DFT results

monoclinic TaOCl2Br (C2/m), Se dopant on a Cl site (Se_Cl) (2-fold site), 1/12 substitution by optB88-vdW (remark: doubtful: it includes the strain energy of another functional's geometry) → substitution energy 2.56 eV
trigonal U2SbN2(11-20) slab (P-3m1), 5.7 Å thick film by DFT-HSE06 (remark: doubtful: it includes the strain energy of another functional's geometry) → surface energy 0.96 J/m²
cubic RhLiNa2H6 (Fm-3m) by DFT-PBEsol → Poisson's ratio (Hill average) 0.185, longitudinal speed of sound in a polycrystal 5.497 km/s, transverse speed of sound in a polycrystal 3.416 km/s, elastic Debye temperature 533.6 K
AcAt3, (0001) film, about 12 Å thick, with Cl for the outermost At by DFT-PBEsol → calculated band gap 1.98 eV
tetragonal Bi4Sc5Se (I4/mmm) by MACE-MPA-0 (machine-learned potential) → formation energy -0.83 eV per atom
orthorhombic Ga2Co3Fe3 (Pmmm), neutral Co-on-Ga antisite defect (Co_Ga), 32-site supercell by DFT-PBEsol → density of states within about 0.4 eV of the Fermi level 0.800 states/eV per atom, spin polarisation near the Fermi level -25.10 %, net spin moment of the cell 42.5 μB, largest spin moment on one atom 2.663 μB
tetragonal CuIr8(1 0 0) slab (I4/mmm), 8.1 Å thick film by DFT-r2SCAN → density of states within about 0.2 eV of the Fermi level 1.218 states/eV per atom
tetragonal Cr2CaBa2O6 (I4/mmm), neutral Ba vacancy (V_Ba), 44-site supercell by vdW-DF-cx → net spin moment of the cell 22 μB, largest spin moment on one atom 2.619 μB